Q: What does DD-PBE0 on HSE06 geometries give for the Hᵢ–As_Ge complex in rutile GeO₂ (charge +1, spin 1/2, about C1 symmetry, nucleus: O with 2 Ge at 1.87 to 1.92 Å and 1 As at 1.95 Å, 1.95 Å from the atom with the most spin) (remark: this charge is never the stable one)?
A: The isotropic ¹⁷O hyperfine coupling a is -113 MHz, the axial ¹⁷O hyperfine coupling b (A∥ = a + 2b) is -20.3 MHz, the quadrupole coupling eQVzz/h of ¹⁷O is 8.67 MHz and the net spin on the atom (in its Voronoi cell) is 0.122 electrons.

Q: What does r²SCAN on HSE06 geometries give for Ca on Zr's site in monoclinic ZrO2 (space group P21/c) (charge -1, spin 1/2, about C1 symmetry, nucleus: O with 2 Zr at 2.12 to 2.22 Å and 1 Ca at 2.28 Å, with the most spin) (remark: this charge is never the stable one; in a test radical the isotropic part was over 25% off the all-electron value)?
A: The isotropic ¹⁷O hyperfine coupling a is -84.1 MHz and the axial ¹⁷O hyperfine coupling b (A∥ = a + 2b) is -112 MHz.

Q: What does DD-PBE0 on HSE06 geometries give for Hf on Al's site next to interstitial O in α-Al2O3 (space group R-3c) (charge 0, spin 1/2, about C1 symmetry, nucleus: O with 4 Al at 1.86 to 1.98 Å, 2.27 Å from the atom with the most spin) (remark: this charge is never the stable one)?
A: The isotropic ¹⁷O hyperfine coupling a is -21.7 MHz, the axial ¹⁷O hyperfine coupling b (A∥ = a + 2b) is -6.31 MHz, the quadrupole coupling eQVzz/h of ¹⁷O is 2.12 MHz and the net spin on the atom (in its Voronoi cell) is 0.034 electrons.

Q: What does PBEsol on HSE06 geometries give for the Ge_Y–Al_Y complex in cubic Y₂O₃ (charge 0, spin 1/2, on the Y site with 6 O at a mean 2.28 Å and the Y site with 6 O at a mean 2.28 Å, about C1 symmetry, nucleus: O with 1 Ge at 1.86 Å and 3 Y at 2.36 to 2.47 Å, 1.86 Å from the atom with the most spin) (remark: this charge is never the stable one)?
A: The isotropic ¹⁷O hyperfine coupling a is -34.0 MHz, the axial ¹⁷O hyperfine coupling b (A∥ = a + 2b) is -9.61 MHz, the quadrupole coupling eQVzz/h of ¹⁷O is -4.58 MHz and the net spin on the atom (in its Voronoi cell) is 0.065 electrons.

Q: What does PBEsol on HSE06 geometries give for the C_O–C_O complex in ordered Hf₀.₅Zr₀.₅O₂ (space group Pc, #7) (polar orthorhombic phase, Hf and Zr in alternate (001) planes, charge +1, spin 1/2, on the O site with 2 Hf and 2 Zr at a mean 2.19 Å and the O site with 2 Hf and 2 Zr at a mean 2.19 Å, about C1 symmetry, nucleus: O with 2 Hf at 2.11 to 2.24 Å and 2 Zr at 2.12 to 2.37 Å, 3.5 Å from the atom with the most spin) (remark: this charge is never the stable one)?
A: The isotropic ¹⁷O hyperfine coupling a is -9.91 MHz, the axial ¹⁷O hyperfine coupling b (A∥ = a + 2b) is -3.56 MHz, the quadrupole coupling eQVzz/h of ¹⁷O is -1.18 MHz and the net spin on the atom (in its Voronoi cell) is 0.029 electrons.

Task: estimate the DD-PBE0 on HSE06 geometries result for Cr_Zn in B4 ZnO (charge +1, spin 3/2, about Cs symmetry, nucleus: O with 1 Cr at 1.89 Å and 3 Zn at 2.04 Å, 1.89 Å from the atom with the most spin).
Answer: isotropic ¹⁷O hyperfine coupling a 2.12 MHz, axial ¹⁷O hyperfine coupling b (A∥ = a + 2b) 2.97 MHz, quadrupole coupling eQVzz/h of ¹⁷O -1.54 MHz and net spin on the atom (in its Voronoi cell) 0.032 electrons

Task: estimate the HSE06 result for Al on Ga's site next to Ca on Ga's site in β-Ga2O3 (space group C2/m) (charge 0, spin 1/2, on the Ga site with 6 O at a mean 2.00 Å and the Ga site with 6 O at a mean 2.00 Å, about C1 symmetry, nucleus: O with 2 Ga at 1.87 to 1.88 Å and 1 Al at 1.90 Å, 2.6 Å from the atom with the most spin).
Answer: isotropic ¹⁷O hyperfine coupling a -15.7 MHz, axial ¹⁷O hyperfine coupling b (A∥ = a + 2b) -13.0 MHz, quadrupole coupling eQVzz/h of ¹⁷O 5.81 MHz, field-gradient asymmetry η 0.09, net spin on the atom (in its Voronoi cell) 0.073 electrons and net s spin on the atom (in its PAW sphere) 0.003 electrons

Q: What does r²SCAN on HSE06 geometries give for the Naᵢ–N_O complex in alpha-quartz SiO₂ (space group P3₂21, #154) (charge -1, spin 1/2, about C1 symmetry, nucleus: O with 2 Si at 1.59 to 1.76 Å and 1 Na at 2.27 Å, 1.76 Å from the atom with the most spin) (remark: this charge is never the stable one; in a test radical the isotropic part was over 25% off the all-electron value)?
A: The isotropic ¹⁷O hyperfine coupling a is -172 MHz and the axial ¹⁷O hyperfine coupling b (A∥ = a + 2b) is -16.1 MHz.

Q: What does DD-PBE0 on HSE06 geometries give for the Ta_Hf–Sn_Hf complex in m-HfO₂ (charge 0, spin 1/2, about C1 symmetry, nucleus: O with 2 Hf at 2.03 to 2.10 Å and 1 Sn at 2.05 Å, 2.05 Å from the atom with the most spin) (remark: this charge is never the stable one)?
A: The isotropic ¹⁷O hyperfine coupling a is -60.6 MHz, the axial ¹⁷O hyperfine coupling b (A∥ = a + 2b) is -8.99 MHz, the quadrupole coupling eQVzz/h of ¹⁷O is -2.41 MHz and the net spin on the atom (in its Voronoi cell) is 0.057 electrons.

Q: What does r²SCAN on HSE06 geometries give for Re_Mg in MgO (space group Fm3̄m, #225) (charge +1, spin 1, about D4h symmetry, nucleus: O with 6 Mg at 2.07 to 2.12 Å, 4.69 Å from the atom with the most spin, mean of 16 alike) (remark: in a test radical the isotropic part was over 25% off the all-electron value)?
A: The isotropic ¹⁷O hyperfine coupling a is -0.38 MHz and the axial ¹⁷O hyperfine coupling b (A∥ = a + 2b) is -0.17 MHz.

Q: What does DD-PBE0 on HSE06 geometries give for the P_Si–N_O complex in zircon (ZrSiO₄) (charge -1, spin 1/2, about C1 symmetry, nucleus: O with 1 Si at 1.61 Å and 2 Zr at 2.19 to 2.22 Å, 2.22 Å from the atom with the most spin) (remark: this charge is never the stable one)?
A: The isotropic ¹⁷O hyperfine coupling a is 6.02 MHz, the axial ¹⁷O hyperfine coupling b (A∥ = a + 2b) is -1.78 MHz and the net spin on the atom (in its Voronoi cell) is 0.041 electrons.

Q: What does DD-PBE0 on HSE06 geometries give for the Zn_In–Ge_In complex in bixbyite In₂O₃ (space group Ia3̄, #206) (charge +1, spin 1/2, on the In site with 6 O at a mean 2.18 Å and the In site with 6 O at a mean 2.19 Å, about C1 symmetry, nucleus: O with 1 Zn at 2.19 Å and 3 In at 2.26 to 2.43 Å, with the most spin) (remark: a lower, rearranged state exists)?
A: The isotropic ¹⁷O hyperfine coupling a is -46.4 MHz, the axial ¹⁷O hyperfine coupling b (A∥ = a + 2b) is -101 MHz, the quadrupole coupling eQVzz/h of ¹⁷O is -11.9 MHz and the net spin on the atom (in its Voronoi cell) is 0.662 electrons.

Task: estimate the DD-PBE0 on HSE06 geometries result for the P_Si–C_N complex in sinoite (Si₂N₂O) (charge +1, spin 1/2, about C1 symmetry, nucleus: O with 2 Si at 1.62 to 1.63 Å, 2.82 Å from the atom with the most spin).
Answer: isotropic ¹⁷O hyperfine coupling a -5.62 MHz, axial ¹⁷O hyperfine coupling b (A∥ = a + 2b) -3.42 MHz, quadrupole coupling eQVzz/h of ¹⁷O -5.36 MHz and net spin on the atom (in its Voronoi cell) 0.019 electrons

Task: estimate the DD-PBE0 on HSE06 geometries result for the Zr_La–Al_La complex in A-La₂O₃ (charge 0, spin 1/2, about Cs symmetry, nucleus: O with 1 Al at 1.78 Å, 1 Zr at 2.34 Å and 2 La at 2.51 Å, 2.34 Å from the atom with the most spin) (remark: this charge is never the stable one).
Answer: isotropic ¹⁷O hyperfine coupling a -13.3 MHz, axial ¹⁷O hyperfine coupling b (A∥ = a + 2b) -2.51 MHz, quadrupole coupling eQVzz/h of ¹⁷O -1.52 MHz and net spin on the atom (in its Voronoi cell) 0.052 electrons

Q: What does r²SCAN on HSE06 geometries give for Ni_Ti in anatase (TiO₂) (charge -1, spin 1/2, about D2d symmetry, nucleus: O with 1 Ni at 1.85 Å and 2 Ti at 1.95 Å, 1.85 Å from the atom with the most spin, mean of 2 alike) (remark: in a test radical the isotropic part was over 25% off the all-electron value)?
A: The isotropic ¹⁷O hyperfine coupling a is -3.46 MHz and the axial ¹⁷O hyperfine coupling b (A∥ = a + 2b) is 5.95 MHz.